crystal, symmetry, theory, L*, a* (CIELAB colour), CIE 1976 b* coordinate, colour coordinate C* (CIELAB)
PbCs2F5, Immm, r2SCAN, 25, 3, -4, 5
CoCu3O6, Cmmm, r2SCAN+U, 73, 0.00, 1, 1
La3N2, R-3m, r2SCAN+rVV10, 58, 9, 5, 11
Mo2Nb3Hf, P4/mmm, r2SCAN, 83, 0.00, 5, 5
In2TiZr3, Cmmm, r2SCAN, 79, 2, 6, 6
Ga4In3AgSr2, P-4m2, r2SCAN, 81, -3, 2, 4
BaSrMgAg, F-43m, r2SCAN, 72, -9, -12, 15
Ga4Cu3PtLa2, P-4m2, r2SCAN, 80, 1, 7, 8
Mo8W2Ta, C2/m, r2SCAN, 81, 2, -1, 2
In2RuLaBa, P4/mmm, r2SCAN, 73, -6, -1, 6
Pt3Zn8, C2/m, r2SCAN, 78, 2, -2, 3
GaPdRhHf, I-4m2, r2SCAN, 78, -4, 2, 4